First-principles data

Si(001)-2×1 surface without adsorbates, band of the bend of SiH bonded to three Si (2 modes per cell) at the reacting site after the step SiH4(g) → SiH3* + H* (at neighbouring atoms of two dimers in one row (bare Si and bare Ge)), 2.4 nm² cell
functional: DFT (PBEsol)
remark: not checked against measurements; the product may have lower forms
IR intensity per cell from the dynamic dipole normal to the surface: 0.1 km/mol

isolated V⁰–Te⁰ atom pair, lowest electronic state found, classical scattering by the repulsive part of the potential, V striking Te at rest, by laboratory energy
functional: scalar-relativistic r²SCAN
remark: not checked against measurements
Sn at 140 eV: 267 eV Å²
Sn at 420 eV: 491 eV Å²
Sn at 1399 eV: 840 eV Å²
Sn at 4198 eV: 1300 eV Å²

vacancy-compensated Ca-doped Pca2₁ HfO2, Ca on 3.12% of cation sites and vacancies on 1.56% of O sites, (111) film at -1% biaxial strain, one quasi-random Hf31CaO63 cell, uniform polarization reversal through the tetragonal structure
functional: r²SCAN+rVV10
anion switching displacement relative to the cations (mean): 0.548 Å
path-averaged dynamical charge of the anion: -1.95 e

Ir(111), with a quarter layer of O in fcc hollows (2×2), C atom (in C6H14NSi; bonded to H, N and 2 C; one of 2 alike) of reacted SiH3(NiPr2) (split into C6H14NSi (on Ir and O), 2 × H (on Ir) and OH (with O from the slab, with no bond to the surface)), coverage 0.98 per nm²
functional: RPBE ΔSCF on r²SCAN+rVV10 geometries
remark: not checked against measurements; other products may be lower
core-level C 1s binding-energy shift (relative to C bonded to H, N and 2 C in gaseous SiH3(NiPr2), after adding the adsorbate-free surface's work function): -1.14 eV